DFT results

At the GFN1-xTB (tight binding) level, ordered W0.75Mo0.25S0.75Se1.25 in P3m1, trigonal (-1.2% equibiaxial strain in (0001)) shows a directionally averaged hole effective mass (harmonic mean) of 1.873 m_0. At the WC level, cesium iron gallium sulfide (Cs2FeGaS4) in C2, monoclinic (-3% equibiaxial strain in (001)) (remark: doubtful) shows a directionally averaged hole effective mass (harmonic mean) of 2.921 m_0. According to optB86b-vdW, gallium indium oxide (GaInO3) in C2/m, monoclinic (remark: doubtful) has a directionally averaged hole effective mass (harmonic mean) of 0.671 m_0. At the r²SCAN level, sodium gold bromide (NaAuBr2) in R-3m, rhombohedral (0.5 GPa) (remark: doubtful) shows a directionally averaged hole effective mass (harmonic mean) of 1.051 m_0. At the r²SCAN level, lanthanum lutetium yttrium oxide (LaLuY2O6) in Pm, monoclinic (uniaxial [010] strain of -3%) (remark: doubtful) shows a directionally averaged hole effective mass (harmonic mean) of 1.224 m_0. According to PBEsol, Y2GeO5 in C2/c (+2.4% biaxial strain in the (100) plane, other dimensions held) (remark: doubtful) has a directionally averaged hole effective mass (harmonic mean) of 1.765 m_0. According to PBE, lanthanum scandium sulfide (LaScS3) in Pnma, orthorhombic (-1.5% equibiaxial strain in (010)) has a directionally averaged hole effective mass (harmonic mean) of 0.496 m_0. According to PBEsol, ordered Sc0.8In0.2N in Immm, orthorhombic has a directionally averaged hole effective mass (harmonic mean) of 0.459 m_0.